Computed values

We ran Boltzmann equation in PET-MAD, on a structure that the potential relaxed and DFT didn't on olivine-type GeMg2S4 (temperature: 300) and found that its orientationally averaged κph at T = 300 K from the BTE with MLIP force constants is 4.12 W/m·K, its κph at 300 K along the most thermally conductive direction, from the BTE using a machine learning potential (MLP) is 5.32 W/m·K, its lowest directional lattice thermal conductivity at 300 K from the Boltzmann transport equation with a machine-learning interatomic potential is 3.02 W/m·K, its MLIP-based Boltzmann-transport lattice thermal conductivity anisotropy (highest/lowest direction) at 300 K is 1.77, its average isotopically pure lattice thermal conductivity at 300 K (BTE, machine-learning potential) is 4.17 W/m·K and its phonon ⟨Γ/ω⟩ at 300 K (MLIP, BTE) is 1.8 %.
When BaCeN2 (No. 194) (temperature: 300) is calculated with Boltzmann equation in PET-OMat, on a structure that the potential relaxed and DFT didn't, the orientationally averaged κph at T = 300 K from the BTE with MLIP force constants is 2.53 W/m·K, the κph at 300 K along the most thermally conductive direction, from the BTE using a machine learning potential (MLP) is 2.92 W/m·K, the lowest directional lattice thermal conductivity at 300 K from the Boltzmann transport equation with a machine-learning interatomic potential is 2.34 W/m·K, the MLIP-based Boltzmann-transport lattice thermal conductivity anisotropy (highest/lowest direction) at 300 K is 1.25, the average isotopically pure lattice thermal conductivity at 300 K (BTE, machine-learning potential) is 2.54 W/m·K and the phonon ⟨Γ/ω⟩ at 300 K (MLIP, BTE) is 6.3 %.